DFT results

[r²SCAN+rVV10 with HSE06 band edges] SnSe (010) (Cmcm) on cubic InP (110), coincidence cell 2: hole barrier from SnSe into InP = 0.719 eV, electron barrier from InP into SnSe = -0.174 eV
[r²SCAN+rVV10 with HSE06 band edges] Ima2 Sr2In2O5(100) on Fm-3m MgO(100): hole barrier from Sr2In2O5 into MgO = 2.51 eV, electron barrier from MgO into Sr2In2O5 = -1.88 eV